{"compound": "the gas-phase dissociative ionization e⁻ + AlCl2(NHtBu) → AlCl2⁺ + NHtBu + 2 e⁻", "method": "PBE0-D3(BJ)//ωB97X-D3(BJ)", "remark": "not checked against measurements", "thermochemical threshold energy at 0 K [eV]": 12.02}
{"compound": "amorphous HfO2 with 6.7 OH per nm²", "system": "surface Hf atom (bonded to 6 O, and to Cl of the adsorbate; 3.2 Å below the adsorbate-free surface's top heavy atom) beside intact adsorbed MoOCl4, coverage 0.84 per nm²", "method": "r2SCAN+rVV10", "remark": "one small patch, and a learned potential made the glass; at best metastable, as a reacted form is lower; a bond of the surface opens", "shortest bond length Hf-O [Å]": 1.99, "longest bond length Hf-O [Å]": 2.38, "bond length Hf-Cl (to the adsorbate) [Å]": 2.86}